| Crystal | Space group | Case | Functional | Result |
|---|---|---|---|---|
| ZrReFe | Amm2 | - | DFT-r2SCAN | maximum local magnetic moment 2.69 μB; saturation magnetization 0.00 T; absolute spin polarisation at the Fermi level 0.00 %; energy of the lowest non-ferromagnetic order relative to the ferromagnetic state -37 meV per magnetic atom |
| Y8Sc23VO48 | P2 | - | DFT-r2SCAN | bulk modulus 176 GPa |
| triclinic Bi₄Ta₂O₁₁ (101) surface | P1̄, triclinic | - | DFT-r2SCAN | γ_surf 0.52 J/m2 |
| tetragonal Y₃Si₆N₁₁ | P4bm, tetragonal | - | an estimate of Ce³⁺'s light (r2SCAN+U ΔSCF and a learned potential's force constants, scaled to measurement) | predicted energy of the 5d–4f luminescence of Ce³⁺ 2.09 eV |
| monoclinic In₂Ge₂O₇ | - | - | r2SCAN, for its lowest face | surface energy 0.97 J/m2; E_vac − E_VBM for this surface 7.73 eV |
| rhombohedral BaNi₁₂B₆ | R3̄m, rhombohedral | - | DFT-r2SCAN | G-modulus 98 GPa; Young modulus 248 GPa |
| rhombohedral Ho₃ScO₆ | R3̄, rhombohedral | - | DFT-HSE06 | crystallographic density Dx 7.63 g/cm3; energy relative to the most stable decomposition products -7 meV per atom |
| monoclinic YMnW₂O₈ | P2/c, monoclinic | - | r2SCANh | calculated Eg (direct) 0.61 eV; crystallographic density Dx 7.41 g/cm3; energy relative to the most stable decomposition products 52 meV per atom |
| rhombohedral GaAl₇O₁₂ | R3̄, rhombohedral | iron in an interstitial position | the study of a defect (r2SCAN, against HSE06's band edges) | formation energy of the defect with the Fermi level at mid-gap, under growth conditions that favour it 4.62 eV; energy to form the interstitial from its elemental reservoir at a mid-gap Fermi level 4.62 eV |
| monoclinic Zn₁₅MoO₁₆ | Cm, monoclinic | - | DFT-r2SCAN | G-modulus 37 GPa; Young modulus 102 GPa |
| rock-salt BaO (100) surface | Fm3̄m, cubic | - | the study of adsorption in HSE06+D4 (starting from r2SCAN's structures) | adsorption energy of hydrogen from HSE06 with the D4 dispersion correction 0.30 eV |
| YAu2Si2 | I4/mmm | - | DFT-PBEsol | magnetic moment per atom 0.00 μB/atom |
| Hf3SnO8 | P-1 | (112) surface | DFT-r2SCAN | γ_surf 1.32 J/m2 |
| orthorhombic GaAl₄Sb₅ | Imm2, orthorhombic | - | r2SCAN+rVV10 | enthalpy of formation -0.23 eV atom⁻¹ |
| rock-salt ZrC (100) surface | - | - | RPBE | Ead of N using RPBE -0.15 eV |
| monoclinic Pb₇ZrSn₈Te₁₆ | C2/m, monoclinic | - | r2SCAN+rVV10 | cell volume per atom 32.5 Å^3/atom |
| monoclinic SbAsSe₃ | P2₁/c, monoclinic | - | r2SCAN+rVV10 | cell volume per atom 27.6 Å^3/atom |
| tetragonal Cs₅P₂I | I4/mcm, tetragonal | - | r2SCAN+rVV10 | calculated Eg (direct) 0.63 eV |
| monoclinic AgHgS | C2/m, monoclinic | - | DD-RSH-CAM with spin-orbit coupling | calculated energy gap 2.27 eV |
| Y2FeGe4 | Amm2 | - | DFT-r2SCAN | bulk modulus 82 GPa |
| trigonal CaFe₂O₆ | P3̄1m, trigonal | - | DFT-r2SCAN | enthalpy of formation -1.78 eV atom⁻¹ |
| Mg2Al7 | P-31m | - | DFT-r2SCAN | crystallographic density Dx 2.55 g/cm3; energy relative to the most stable decomposition products 37 meV per atom; cohesive energy 3.15 eV atom⁻¹; density of states at the Fermi level 0.38 per eV per atom |
| rhombohedral Cs₂PdAg₂ (0001) surface | R3̄m, rhombohedral | - | RPBE | Ead of H using RPBE 0.05 eV; Ead of S using RPBE -1.288 eV; hydrogen adsorption energy minus sulfur adsorption energy calculated with the RPBE functional 1.34 eV |
| tetragonal Li₂PbGeS₄ (110) surface | I4̄2m, tetragonal | - | r2SCAN+rVV10 | γ_surf 0.58 J/m2 |